NbW2S3Se3 [Cm]
functional: PBE+D3(BJ)
formation energy: -0.85 eV/atom